Computed values

a 5-atom Sb cluster on a free monolayer of MoS2, with one top S in 16 missing, lowest flat-lying form by r2SCAN+rVV10 (remark: the flat form isn't level) -> r_min(Sb-Sb) within the cluster 2.68 Å, shortest bond length to surface S 2.96 Å, overall charge state of the cluster from Bader charge analysis 0.26 e, net Hirshfeld spin moment of the cluster 0.7 Bohr magnetons, adhesion energy of the cluster to the support, without cluster relaxation energy (positive = attractive) 1.07 eV